[r2SCAN shifted to the HSE06 gap] triclinic PdSn(BO3)2 in P-1, no. 2: 589 nm refractive index along an indicatrix axis inclined at 54° to b = 1.82, refractive index n for 589 nm light polarised at 28° to the c axis = 1.96, index of refraction at 589 nm along a principal axis tilted 21° from a = 2.09
[r2SCAN shifted to the HSE06 gap] monoclinic Cd3(SeO3)2Cl2 in C2/m, no. 12: real part of the refractive index for E ∥ b at 589 nm = 1.88, n(589 nm, E ⊥ ab) = 1.90, n_a(589 nm) = 1.98
[r2SCAN+rVV10 shifted to the HSE06 gap] monoclinic Tl2TiI4Cl2 in C2/m, no. 12: index of refraction at 589 nm along a principal axis tilted 34° from a = 2.84, refractive index n for 589 nm light polarised at 42° to the c axis = 3.13, real part of the refractive index for E ∥ b at 589 nm = 3.50
[r2SCAN shifted to the HSE06 gap] rhombohedral Y3InO6 in R-3, no. 148: ordinary index n_o at 589 nm (E ⊥ c) = 1.93, refractive index n_c at 589 nm = 1.92
[r2SCAN shifted to the HSE06 gap] orthorhombic Cu(NO3)2 in Pmn21, no. 31: n_a(589 nm) = 1.74, real part of the refractive index for E ∥ b at 589 nm = 1.63, refractive index n_c at 589 nm = 1.74; vs experimental value: Cu(NO3)2 (phase not stated): refractive index = 1.709 (at 589 nm, least principal value)
[r2SCAN shifted to the HSE06 gap] Sc2S3 in C2/m: n(589 nm) nearly ⊥ ab = 2.84, real part of the refractive index for E ∥ b at 589 nm = 2.87, index of refraction at 589 nm along a principal axis tilted 9° from a = 2.89
[r2SCAN+U shifted to the HSE06 gap] triclinic Li3MnFe2(BO3)3 in P1, no. 1: index of refraction at 589 nm approximately perpendicular to the bc-plane = 1.74, 589 nm refractive index along an indicatrix axis inclined at 11° to b = 1.78, refractive index n for 589 nm light polarised at 18° to the c axis = 1.79
[r2SCAN shifted to the HSE06 gap] Cs2AgNbO4 in I-4: ordinary index n_o at 589 nm (E ⊥ c) = 1.87, refractive index n_c at 589 nm = 1.86
[r2SCAN+U+rVV10 shifted to the HSE06 gap] triclinic CsMoH2Br8 in P-1, no. 2: 589 nm refractive index along an indicatrix axis inclined at 16° to b = 1.69, index of refraction at 589 nm along a principal axis tilted 26° from a = 1.82, refractive index n for 589 nm light polarised at 18° to the c axis = 2.36
[r2SCAN shifted to the HSE06 gap] orthorhombic Sr(OH)F in Pmn21, no. 31: n_a(589 nm) = 1.52, real part of the refractive index for E ∥ b at 589 nm = 1.51, refractive index n_c at 589 nm = 1.51
[r2SCAN+rVV10 shifted to the HSE06 gap] tetragonal CsSrBrCl2 in P4/mmm, no. 123: ordinary index n_o at 589 nm (E ⊥ c) = 1.65, refractive index n_c at 589 nm = 1.66
[r2SCAN shifted to the HSE06 gap] monoclinic LaCeBeN3 in P21/m, no. 11: refractive index n for 589 nm light polarised at 36° to the c axis = 3.28, index of refraction at 589 nm along a principal axis tilted 46° from a = 3.41, real part of the refractive index for E ∥ b at 589 nm = 3.54
[r2SCAN shifted to the HSE06 gap] tetragonal CaScS2F in P4/nmm, no. 129: ordinary index n_o at 589 nm (E ⊥ c) = 2.42, refractive index n_c at 589 nm = 2.64
[r2SCAN+rVV10 shifted to the HSE06 gap] monoclinic Na3NdEr2Te6 in C2/m, no. 12: n(589 nm, E ⊥ ab) = 2.74, real part of the refractive index for E ∥ b at 589 nm = 3.06, n_a(589 nm) = 3.07
[r2SCAN shifted to the HSE06 gap] monoclinic Sr2CeThN4 in P2/m, no. 10: n(589 nm, E ⊥ ab) = 2.89, n_a(589 nm) = 3.33, real part of the refractive index for E ∥ b at 589 nm = 3.39
[r2SCAN shifted to the HSE06 gap] monoclinic Ag2CoTi2S6 in C2/m, no. 12: refractive index n for 589 nm light polarised at 13° to the c axis = 3.05, 589 nm refractive index along an indicatrix axis inclined at 13° to b = 3.35, index of refraction at 589 nm approximately perpendicular to the bc-plane = 4.22
[r2SCAN+rVV10 shifted to the HSE06 gap] monoclinic RbNaIn2Br4 in P2/m, no. 10: real part of the refractive index for E ∥ b at 589 nm = 2.06, index of refraction at 589 nm along a principal axis tilted 7° from a = 2.06, n(589 nm) nearly ⊥ ab = 2.09
[r2SCAN shifted to the HSE06 gap] trigonal LiBaCuF6 in P312, no. 149: ordinary index n_o at 589 nm (E ⊥ c) = 1.57, refractive index n_c at 589 nm = 1.58
[r2SCAN+rVV10 shifted to the HSE06 gap] monoclinic Li2Pb3Se4 in C2/m, no. 12: n(589 nm) nearly ⊥ ab = 3.95, real part of the refractive index for E ∥ b at 589 nm = 4.22, index of refraction at 589 nm along a principal axis tilted 3° from a = 4.29
[r2SCAN shifted to the HSE06 gap] orthorhombic FrY2F7 in Cmmm, no. 65: n_a(589 nm) = 1.51, real part of the refractive index for E ∥ b at 589 nm = 1.51, refractive index n_c at 589 nm = 1.50
[r2SCAN+rVV10 shifted to the HSE06 gap] La2ZrSe5 in Pnma: n_a(589 nm) = 3.51, real part of the refractive index for E ∥ b at 589 nm = 3.89, refractive index n_c at 589 nm = 3.48
[r2SCAN shifted to the HSE06 gap] monoclinic Ag2MoO4 in Cm, no. 8: index of refraction at 589 nm along a principal axis tilted 26° from a = 2.27, real part of the refractive index for E ∥ b at 589 nm = 2.38, refractive index n for 589 nm light polarised at 42° to the c axis = 2.40
[r2SCAN shifted to the HSE06 gap] Cs2OsO2F4 in I4/mmm: ordinary index n_o at 589 nm (E ⊥ c) = 1.56, refractive index n_c at 589 nm = 1.97
[r2SCAN+rVV10 shifted to the HSE06 gap] Cs2Ni2PtSe4 in Fmmm: n_a(589 nm) = 3.06, real part of the refractive index for E ∥ b at 589 nm = 3.10, refractive index n_c at 589 nm = 3.66